1. zinc-blende AlAs [F$\bar{4}$3m, No. 216], beryllium–silicon complex ($\mathrm{Be_{Al}}$–$\mathrm{Si_{Al}}$), charge 0, Cs symmetry, atom: the defect's Be, with 4 As as neighbours: r2SCAN largest eigenvalue of the on-site force-constant matrix (all other atoms held fixed) 6.87 eV/Å², on-site IFC (intermediate axis, other atoms fixed) 6.47 eV/Å², minimum principal value of the onsite force-constant tensor Φ$_{ii}$ (all other atoms clamped) 5.38 eV/Å²
2. Si dangling bond back-bonded to three O atoms near the interface of SiO$_2$ on Si$_{0.75}$Ge$_{0.25}$(110) strained to Si, 4.3 Å into the amorphous SiO2 from interface 2, total charge 0, reaction: Si-H → bare Si + H on a nearby anion: RPBE + transition-state theory with a kT/h prefactor (remark: one path at one site in one model; the products have a lower arrangement; the same calculation in HSE06 missed its lab check) common logarithm of the zero-point-corrected back-reaction rate in s⁻¹ at 125 °C 5.7, common logarithm of the zero-point-corrected back-reaction rate in s⁻¹ at 400 °C 8.9
3. SiH$_3$SiH$_2$SiH$_2$ on the Si-terminated (112) surface of tetragonal WSi$_2$ bearing 4.0 N(CH$_3$)$_2$ species per nm², 1.24 nm² cell: RPBE//rev-vdW-DF2 (remark: the same calculation in rev-vdW-DF2 missed its lab check on clean surfaces) formation energy referenced to gas-phase SiH$_4$ and H$_2$ 0.85 eV, adsorption energy relative to that on the clean surface (positive = destabilized) 1.08 eV
4. m-HfO$_2$, silicon–copper complex ($\mathrm{Si_{Hf}}$–$\mathrm{Cu_{i}}$), charge 0, spin 1/2, about C1 symmetry, nucleus: O with 1 Cu at 2.08 Å and 3 Hf at 2.11 to 2.17 Å, 2.08 Å from the atom with the most spin: HSE06 isotropic hyperfine parameter a for ¹⁷O -51.8 MHz, anisotropic part b of the ¹⁷O hyperfine interaction (A∥ = a$_{iso}$ + 2b) -7.53 MHz, Voronoi spin population of the atom 0.052 electrons, s-projected spin magnetization within the atom's PAW sphere 0.006 electrons, p-orbital spin population in the atom's PAW sphere 0.036 electrons
5. bare Cu2O(111), band of the Cu-O stretch of O bonded to three Cu and Hf (mixed with the symmetric Hf-O stretch of O bonded to three Cu and Hf; the higher in wavenumber of 2 such; one mode per cell) at the reacting site after the step HfCl4 → HfCl3* + Cl*, 1.2 nm² cell: r2SCAN+rVV10 (remark: not checked against measurements; another termination may be more stable; the product may have lower forms) infrared band strength per cell for out-of-plane polarisation 71 km/mol
6. WC [P$\bar{6}$m2, No. 187], vacancy-mediated indium diffusion, on W's site, paired with a vacancy of W: r2SCAN indium Bader net charge in the minimum-energy state 1.12 e, m_In, lowest-energy state 0 Bohr magnetons, ground-state relaxation volume 3.7 Å3, closest In-C contact in the lowest-energy structure 2.31 Å, closest In-W contact in the lowest-energy structure 2.94 Å
7. gas-phase conversion of Ti(OH)$_2$I$_2$ to Ti(OH)$_3$I via protonolysis by H$_2$O with release of HI: ωB97M-V//ωB97X-D3(BJ) (remark: this method missed its lab check on transition metals' reaction enthalpies) enthalpy change of the reaction at 298 K 0.8 kJ mol⁻¹, Δ$_r$G(100 °C, 1 bar) -1.4 kJ mol⁻¹, Δ$_r$G(200 °C, 1 bar) -2.6 kJ mol⁻¹, Δ$_r$G(300 °C, 1 bar) -4.0 kJ mol⁻¹, Δ$_r$G(400 °C, 1 bar) -5.6 kJ mol⁻¹
8. initially bare α-Al2O3(0001), after replacing 2.9 O per nm² by S, 1.37 nm² cell: rev-vdW-DF2//r2SCAN+rVV10 (remark: a rebuilt layer, which a real surface needn't reach) vacuum level shift relative to the unmodified surface, referenced to the electrostatic potential deep in the slab 2.19 eV
9. F⁻-induced Ta–O bond scission in the Ta$_2$O$_5$ model cluster TaO(OH)$_2$-OTaO(OH)$_2$ in water, 4 further explicit waters, etchant at 1 mol/L, a path on which the metal first binds the new group: LC-ωPBE-D3(BJ)/SMD//B3LYP-D4 (remark: this method missed its lab check; the change with temperature is unreliable; the metal has fewer neighbors than in many solids, so may react far more easily than its film; the metal may hold too few waters; ωB97M-V's barriers on metals are below measured ones; forms with a further bridge, which can be much lower, were left out) log10(k$_{Eyring}$/s⁻¹) per bond at 80 °C with 1 mol/L etchant 4.1
10. H_i defect in amorphous In-Ti oxide, cation ratio In:Ti = 5:1, 155-atom sample no. 5: HISS + transition-state theory with r2SCAN prefactors (remark: a learned potential made the glass; the activation energy is too high, to judge by measurements on In-Ga-Zn oxides) defect diffusivity at 100 °C in charge state +1, as log10(D in cm²/s) -18.5, defect diffusivity at 200 °C in charge state +1, as log10(D in cm²/s) -14.8, defect diffusivity at 300 °C in charge state +1, as log10(D in cm²/s) -12.4, defect diffusivity at 400 °C in charge state +1, as log10(D in cm²/s) -10.6
11. gas-phase conversion of SiBr(NH$_2$)$_3$ to Si(NH$_2$)$_4$ via protonolysis by NH$_3$ with release of HBr: ωB97M-V//ωB97X-D3(BJ) (remark: this method missed its lab check on activation energies) 298 K enthalpy of the transition structure for elementary step 1 of 2 on the singlet PES relative to infinitely separated reactants 48.4 kJ mol⁻¹
12. cubic Y$_2$O$_3$, aluminum on the yttrium site ($\mathrm{Al_{Y}}$), charge -1, spin 1/2, on the Y site with 6 O at a mean 2.28 Å, about C1 symmetry, nucleus: Y with 6 O at 2.22 to 2.38 Å, 3.83 Å from the atom with the most spin: HSE06 (remark: hardly checked against measurements for such a metal; the orbital term is left out, and may be large; the isotropic part lacks core polarization) isotropic hyperfine constant a of yttrium-89 -15.0 MHz, ⁸⁹Y dipolar hyperfine coupling constant T (A∥ = A$_{iso}$ + 2T) -1.95 MHz
13. W(110) (clean surface), Al atom (bonded to 3 Cl, and to 3 W of the surface) of intact adsorbed AlCl3, coverage 0.88 per nm²: r2SCAN on r2SCAN+rVV10 geometries (remark: at best metastable, as a reacted form is lower) ground-state QTAIM charge of Al 1.99 e, Bader atomic charge q(Al) in the core-hole final state, hole charge counted 1.40 e, Bader electrons gained by the adsorbate upon core-hole creation (overestimates the charge transfer) 1.31
14. fully OH-capped 4H-SiC(0001) surface, one OH per topmost Si, ordered monolayer of the aminosilane C15H33NSi (O-H* + R-SiMe2(NMe2) → O-SiMe2R* + HNMe2, R = undec-10-enyl), 2.44 molecules per nm², 1 per cell: BEEF-vdW on rev-vdW-DF2 geometries (remark: this kind of calculation missed its lab check; on the hexagonally stacked one of this polytype's two terraces; such changes were mostly too negative; the uncoated slab has two close forms, which differ in work function) change in work function after coating, taken as the vacuum-level step with band bending neglected 0.01 eV
15. short-circuited TaN(111)/Hf$_{0.5}$Zr$_{0.5}$O$_2$(001)/TaN(111) capacitor with a polar Pca2_1 film and Ta-terminated electrodes, 8 cation planes thick, ordered alloy, rock-salt TaN strained to fit the film, abrupt single-domain model, polarization counted from cubic fluorite, with 1/2 O removed and 1/2 N added for each outermost cation at its top interface, polarized away from the top interface: r2SCAN+rVV10 (remark: not checked against measurements; an electrode reconstructed; an electrode reconstructed in the reference capacitor; includes any change in the interface's reconstruction) energy change from the stoichiometric interface (relative to O2 and N2 at 0 K, uncorrected) 0.94 eV per O replaced
16. interstitial Ge in amorphous ZrB$_2$, relaxed from the largest voids, mean over sites: PBEsol on r2SCAN geometries (remark: not checked against measurements; a learned potential made the glass) solution energy relative to bulk Ge 0.64 eV